| formula | space group | system | functional | remark | substitution energy [eV] |
|---|---|---|---|---|---|
| Co3InSnS2 | R-3m | Bi substituting for Sn, 1 in 4 | PW91 | doubtful: it includes the strain energy of another functional's geometry | 0.8 |
| W3MoSSe7 | P3m1, trigonal | tantalum atom occupying a tungsten lattice site (Ta(W)) (site 3 of 3), 1 in every 9 substituted | PBE+D3(BJ) | - | -0.6 |
| C15 HfNi2 | Fd-3m, cubic | palladium atom occupying a nickel lattice site (Pd(Ni)), 1 in every 16 substituted | RPBE | doubtful: it includes the strain energy of another functional's geometry | 0.0 |
| Cd3SSeTe | P1, triclinic | antimony atom occupying a tellurium lattice site (Sb(Te)) (site 1 of 2), 1 in every 4 substituted | MACE-MPA-0+D3(BJ) (machine-learned potential) | - | 1.2 |
| W2CTa | R-3m | Bi substituting for Ta, 1 in 7 | BLYP | doubtful: it includes the strain energy of another functional's geometry | 2.5 |
| SiGe | P-3m1, trigonal | boron atom occupying a silicon lattice site (B(Si)) (next to 4 Si), biaxial ε∥ = -1.2% on (0001), doping level 1/16 | DFT (PBE) | - | 0.5 |
| Al2AsSb | R3m, rhombohedral | cadmium atom occupying an aluminum lattice site (Cd(Al)) (next to 3 As and 1 Sb), 1 in every 14 substituted | AM05 | doubtful: it includes the strain energy of another functional's geometry | 0.7 |
| SrAuSi3 | I4mm, tetragonal | aluminum atom occupying a silicon lattice site (Al(Si)) (5-fold site), 1 in every 15 substituted | DFT (PBEsol) | - | 0.1 |
| BaSrBi6 | P4/mmm, tetragonal | calcium atom occupying a barium lattice site (Ca(Ba)), 1 in every 4 substituted | PET-MAD-S 1.6 (machine-learned potential) | - | 0.4 |
| WMoS4 | R3m | P substituting for S (site 3 of 4), under +1% of biaxial strain in the (0001) plane, 1 in 16 | PET-MAD-S 1.6+D3(BJ) (machine-learned potential) | - | 1.6 |
| SbSI | Pnma | Se substituting for I, 1 in 8 | DFT-LDA | doubtful: it includes the strain energy of another functional's geometry | 1.9 |
| HfZrGe2O8 | C2, monoclinic | indium atom occupying a germanium lattice site (In(Ge)) (site 1 of 2), 1 in every 4 substituted | TPSS | doubtful: it includes the strain energy of another functional's geometry | 3.1 |
| Sc3Zn2InO8 | Cm, monoclinic | zirconium atom occupying a scandium lattice site (Zr(Sc)) (site 3 of 3), 1 in every 6 substituted | DFT (PBE) | doubtful: it includes the strain energy of another functional's geometry | 1.4 |
| CdZnTe2 | P3m1 | Mn substituting for Zn, 1 in 9 | DFT (PBEsol) | doubtful: it includes the strain energy of another functional's geometry | 0.5 |
| SnSi4C5 | P3m1 | Ge substituting for Si (site 3 of 4), 1 in 12 | r2SCAN meta-GGA | doubtful: it includes the strain energy of another functional's geometry | 1.1 |
| WTaS4 | P-6m2 | Sb substituting for S (next to 3 W), 1 in 16 | SevenNet-l3i5 (machine-learned potential) | doubtful: it includes the strain energy of another functional's geometry | 1.8 |